Simulation summary

zinc-blende AlAs | r2SCAN meta-GGA | formation energy per atom: -0.63 eV per atom [experiment: formation enthalpy -27.8 kcal/mol (298 K)]
NiAs-type ScTe in P6_3/mmc | vdW-DF3-opt2 | formation energy per atom: -1.22 eV per atom
SrLa2Ga6 in P6/mmm | r2SCAN meta-GGA | formation energy per atom: -0.75 eV per atom
Ca3LaTe4 in Pm-3m | r2SCAN meta-GGA | formation energy per atom: -1.87 eV per atom